Calculated properties

With r²SCAN, we obtain for K2ZnSb(SH)S3 (space group P-1) a formation energy per atom of -0.9 eV per atom.

Calculations on Ca3Ga2Si3O12 (space group Ia-3d) with r²SCAN yield a formation energy per atom of -3.0 eV per atom.

Calculations on Mg7Ga (space group Pmmn) with r²SCAN yield a formation energy per atom of 0.0 eV per atom.

Calculations on Sr2Pt3O8 (space group C2/m) with r²SCAN yield a formation energy per atom of -1.5 eV per atom.

With r²SCAN, we obtain for PmCd2Sn (space group P4/mmm) a formation energy per atom of -0.5 eV per atom.

With r²SCAN, we obtain for V2O3(SeO4)2 (space group P21/c) a formation energy per atom of -1.4 eV per atom.

With optB86b-vdW, we obtain for tetradymite-type Sb2Te2Se (space group R-3m) a formation energy per atom of -0.2 eV per atom.

With HSE06+D3, we obtain for Cs2GeI4 (space group I4/mmm) a formation energy per atom of -1.2 eV per atom.

Calculations on ε1-Cu3Ge (space group Pmmn) with r2SCAN+rVV10 yield a formation energy per atom of 0.0 eV per atom.

With HSE06, we obtain for Cs2Sn3I8 (space group C2/m) a formation energy per atom of -0.9 eV per atom.

Calculations on Y2Nb2C3 (space group C2/m) with r²SCAN yield a formation energy per atom of -0.6 eV per atom.

Calculations on RbSb2Se4 (space group P-1) with r2SCAN+rVV10 yield a formation energy per atom of -0.6 eV per atom.